Computed values

With PBEsol, we obtain for La3ScO (lanthanum scandium oxide) (Pm-3m) a formation energy of -1.18 eV/atom. Calculations on Na2HgGeTeSSe2 (P1) with HSE06 yield a formation energy of -0.64 eV/atom. Calculations on CaLa2AgAl3Ge2 (Amm2) with PBEsol yield a formation energy of -0.59 eV/atom. Calculations on intermetallic Ta2WAl3 (R-3m) with r2SCAN+SOC yield a formation energy of -0.23 eV/atom. With r²SCAN, we obtain for CuSc3N2S2 (P-4m2) a formation energy of -1.58 eV/atom. With SOGGA11, we obtain for intermetallic IrAgCu3 (Cm) a formation energy of 0.09 eV/atom. With r²SCAN, we obtain for intermetallic Pt2PdGa (Fmmm) a formation energy of -0.49 eV/atom. Calculations on Y2Au2Te (yttrium gold telluride) (P-6m2) with LDA yield a formation energy of -0.97 eV/atom. Calculations on TaMnRu2 (P4/mmm) with r²SCAN yield a formation energy of -0.40 eV/atom. With HSE06, we obtain for Ge2Pb5C (Pmm2) (remark: doubtful: it relaxed to a cell whose proportions differ from the given one's by over 8%) a formation energy of 0.47 eV/atom. With PET-OMat-S+D3(BJ) (machine-learned potential), we obtain for Na3Ag3As2 (sodium silver arsenide) (R-3m) a formation energy of -0.24 eV/atom. Calculations on MgSc2C (magnesium scandium carbide) (R-3m) with optB86b-vdW yield a formation energy of -0.42 eV/atom.